Simulation summary

When Mg$_{4}$CdIn$_{3}$ intermetallic (P4/mmm) is calculated with r2SCAN, the interband part of Im ε(ω) at a photon energy of 3 eV is 7.1 and the interband part of Im ε(ω) at a photon energy of 5 eV is 1.1.
When La2NiPtN (#123) is calculated with r2SCAN, the interband part of Im ε(ω) at a photon energy of 0.5 eV is 31, the interband part of Im ε(ω) at a photon energy of 0.75 eV is 19, the interband part of Im ε(ω) at a photon energy of 1 eV is 13, the interband part of Im ε(ω) at a photon energy of 1.25 eV is 14, the interband part of Im ε(ω) at a photon energy of 1.5 eV is 14 and the interband part of Im ε(ω) at a photon energy of 2 eV is 15.
When L21 Ni$_{2}$TaAl is calculated with r2SCAN, the interband part of Im ε(ω) at a photon energy of 0.5 eV is 31, the interband part of Im ε(ω) at a photon energy of 0.75 eV is 34, the interband part of Im ε(ω) at a photon energy of 1 eV is 29, the interband part of Im ε(ω) at a photon energy of 1.25 eV is 22, the interband part of Im ε(ω) at a photon energy of 1.5 eV is 12 and the interband part of Im ε(ω) at a photon energy of 2 eV is 13.
When Ta2VB6 (P6/mmm) is calculated with r2SCAN, the interband part of Im ε(ω) at a photon energy of 3 eV is 8.9 and the interband part of Im ε(ω) at a photon energy of 5 eV is 9.2.
We ran r2SCAN on Ti$_{5}$Ir$_{4}$Cu intermetallic (P4/mmm) and found that its interband part of Im ε(ω) at a photon energy of 0.5 eV is 77, its interband part of Im ε(ω) at a photon energy of 0.75 eV is 47, its interband part of Im ε(ω) at a photon energy of 1 eV is 28, its interband part of Im ε(ω) at a photon energy of 1.25 eV is 24, its interband part of Im ε(ω) at a photon energy of 1.5 eV is 15 and its interband part of Im ε(ω) at a photon energy of 2 eV is 12.
When lithium rhodium silicide (LiRh$_{2}$Si$_{2}$) (P4/mbm) is calculated with r2SCAN, the interband part of Im ε(ω) at a photon energy of 3 eV is 11 and the interband part of Im ε(ω) at a photon energy of 5 eV is 6.6.
When V$_{3}$RhIr$_{2}$ intermetallic (P4/mmm) is calculated with r2SCAN, the interband part of Im ε(ω) at a photon energy of 0.5 eV is 41, the interband part of Im ε(ω) at a photon energy of 0.75 eV is 29, the interband part of Im ε(ω) at a photon energy of 1 eV is 26, the interband part of Im ε(ω) at a photon energy of 1.25 eV is 29, the interband part of Im ε(ω) at a photon energy of 1.5 eV is 36 and the interband part of Im ε(ω) at a photon energy of 2 eV is 38.
We ran r²SCAN+rVV10 on Ca2Bi4Sb (I4/mmm) and found that its interband part of Im ε(ω) at a photon energy of 0.5 eV is 106, its interband part of Im ε(ω) at a photon energy of 0.75 eV is 58, its interband part of Im ε(ω) at a photon energy of 1 eV is 36, its interband part of Im ε(ω) at a photon energy of 1.25 eV is 28, its interband part of Im ε(ω) at a photon energy of 1.5 eV is 17 and its interband part of Im ε(ω) at a photon energy of 2 eV is 7.9.
When lanthanum palladium aluminum germanide (La$_{3}$PdAl$_{3}$Ge$_{2}$) (P$\bar{6}$2m) is calculated with r2SCAN, the interband part of Im ε(ω) at a photon energy of 3 eV is 16 and the interband part of Im ε(ω) at a photon energy of 5 eV is 8.3.
When La3Ag2Ga7 (R-3m) is calculated with r2SCAN, the interband part of Im ε(ω) at a photon energy of 0.5 eV is 51, the interband part of Im ε(ω) at a photon energy of 0.75 eV is 39, the interband part of Im ε(ω) at a photon energy of 1 eV is 46, the interband part of Im ε(ω) at a photon energy of 1.25 eV is 47, the interband part of Im ε(ω) at a photon energy of 1.5 eV is 39 and the interband part of Im ε(ω) at a photon energy of 2 eV is 29.
We ran r2SCAN on niobium germanide (Nb$_{2}$Ge) (Pnma) and found that its interband part of Im ε(ω) at a photon energy of 0.5 eV is 72, its interband part of Im ε(ω) at a photon energy of 0.75 eV is 48, its interband part of Im ε(ω) at a photon energy of 1 eV is 38, its interband part of Im ε(ω) at a photon energy of 1.25 eV is 33, its interband part of Im ε(ω) at a photon energy of 1.5 eV is 29 and its interband part of Im ε(ω) at a photon energy of 2 eV is 25.
When YNi$_{6}$Zn$_{6}$ intermetallic (Immm) is calculated with r2SCAN, the interband part of Im ε(ω) at a photon energy of 0.5 eV is 98, the interband part of Im ε(ω) at a photon energy of 0.75 eV is 53, the interband part of Im ε(ω) at a photon energy of 1 eV is 45, the interband part of Im ε(ω) at a photon energy of 1.25 eV is 35, the interband part of Im ε(ω) at a photon energy of 1.5 eV is 30 and the interband part of Im ε(ω) at a photon energy of 2 eV is 18.
When copper palladium selenide (CuPdSe$_{3}$) (P2$_{1}$/m) is calculated with r2SCAN, the interband part of Im ε(ω) at a photon energy of 0.5 eV is 62, the interband part of Im ε(ω) at a photon energy of 0.75 eV is 49, the interband part of Im ε(ω) at a photon energy of 1 eV is 42, the interband part of Im ε(ω) at a photon energy of 1.25 eV is 34, the interband part of Im ε(ω) at a photon energy of 1.5 eV is 27 and the interband part of Im ε(ω) at a photon energy of 2 eV is 18.
When Sc$_{4}$BiAsTe$_{2}$ (P2/m) is calculated with r2SCAN, the interband part of Im ε(ω) at a photon energy of 0.5 eV is 7.0, the interband part of Im ε(ω) at a photon energy of 0.75 eV is 7.1, the interband part of Im ε(ω) at a photon energy of 1 eV is 10, the interband part of Im ε(ω) at a photon energy of 1.25 eV is 9.2, the interband part of Im ε(ω) at a photon energy of 1.5 eV is 9.8 and the interband part of Im ε(ω) at a photon energy of 2 eV is 9.1.
When Sc3Ir4In (R-3m) is calculated with r2SCAN, the interband part of Im ε(ω) at a photon energy of 0.5 eV is 119, the interband part of Im ε(ω) at a photon energy of 0.75 eV is 92, the interband part of Im ε(ω) at a photon energy of 1 eV is 68, the interband part of Im ε(ω) at a photon energy of 1.25 eV is 42, the interband part of Im ε(ω) at a photon energy of 1.5 eV is 22 and the interband part of Im ε(ω) at a photon energy of 2 eV is 15.
We ran r2SCAN on Ca$_{2}$Ga$_{3}$Al$_{5}$ intermetallic (Ibam) and found that its interband part of Im ε(ω) at a photon energy of 3 eV is 26 and its interband part of Im ε(ω) at a photon energy of 5 eV is 4.9.
We ran r2SCAN on MgAu$_{2}$Al intermetallic (P4/mmm) and found that its interband part of Im ε(ω) at a photon energy of 0.5 eV is 24, its interband part of Im ε(ω) at a photon energy of 0.75 eV is 26, its interband part of Im ε(ω) at a photon energy of 1 eV is 34, its interband part of Im ε(ω) at a photon energy of 1.25 eV is 45, its interband part of Im ε(ω) at a photon energy of 1.5 eV is 36 and its interband part of Im ε(ω) at a photon energy of 2 eV is 22.
We ran r2SCAN on Ni$_{2}$RhGa intermetallic (P4/mmm) and found that its interband part of Im ε(ω) at a photon energy of 0.5 eV is 54, its interband part of Im ε(ω) at a photon energy of 0.75 eV is 39, its interband part of Im ε(ω) at a photon energy of 1 eV is 42, its interband part of Im ε(ω) at a photon energy of 1.25 eV is 32, its interband part of Im ε(ω) at a photon energy of 1.5 eV is 25 and its interband part of Im ε(ω) at a photon energy of 2 eV is 22.
We ran r2SCAN on PdAu5Zn8 (I-4) and found that its interband part of Im ε(ω) at a photon energy of 0.5 eV is 220, its interband part of Im ε(ω) at a photon energy of 0.75 eV is 101, its interband part of Im ε(ω) at a photon energy of 1 eV is 58, its interband part of Im ε(ω) at a photon energy of 1.25 eV is 35, its interband part of Im ε(ω) at a photon energy of 1.5 eV is 23 and its interband part of Im ε(ω) at a photon energy of 2 eV is 13.
We ran r2SCAN on Sc$_{5}$Ru$_{4}$Cu intermetallic (P4/mmm) and found that its interband part of Im ε(ω) at a photon energy of 0.5 eV is 51, its interband part of Im ε(ω) at a photon energy of 0.75 eV is 33, its interband part of Im ε(ω) at a photon energy of 1 eV is 22, its interband part of Im ε(ω) at a photon energy of 1.25 eV is 12, its interband part of Im ε(ω) at a photon energy of 1.5 eV is 8.4 and its interband part of Im ε(ω) at a photon energy of 2 eV is 11.
When Ni$_{2}$AgAl$_{3}$ intermetallic (P4/mmm) is calculated with r2SCAN, the interband part of Im ε(ω) at a photon energy of 0.5 eV is 14, the interband part of Im ε(ω) at a photon energy of 0.75 eV is 6.4, the interband part of Im ε(ω) at a photon energy of 1 eV is 4.9, the interband part of Im ε(ω) at a photon energy of 1.25 eV is 4.5, the interband part of Im ε(ω) at a photon energy of 1.5 eV is 12 and the interband part of Im ε(ω) at a photon energy of 2 eV is 15.
When Ag$_{5}$Al intermetallic (Pmmn) is calculated with r2SCAN, the interband part of Im ε(ω) at a photon energy of 0.5 eV is 82, the interband part of Im ε(ω) at a photon energy of 0.75 eV is 33, the interband part of Im ε(ω) at a photon energy of 1 eV is 16, the interband part of Im ε(ω) at a photon energy of 1.25 eV is 8.4, the interband part of Im ε(ω) at a photon energy of 1.5 eV is 5.0 and the interband part of Im ε(ω) at a photon energy of 2 eV is 3.7.
When Mg$_{14}$AlSn intermetallic (Amm2) is calculated with r2SCAN, the interband part of Im ε(ω) at a photon energy of 0.5 eV is 203, the interband part of Im ε(ω) at a photon energy of 0.75 eV is 132, the interband part of Im ε(ω) at a photon energy of 1 eV is 75, the interband part of Im ε(ω) at a photon energy of 1.25 eV is 42, the interband part of Im ε(ω) at a photon energy of 1.5 eV is 25 and the interband part of Im ε(ω) at a photon energy of 2 eV is 12.
We ran r2SCAN on Sr$_{2}$Ir$_{2}$In intermetallic (Immm) and found that its interband part of Im ε(ω) at a photon energy of 3 eV is 10 and its interband part of Im ε(ω) at a photon energy of 5 eV is 4.9.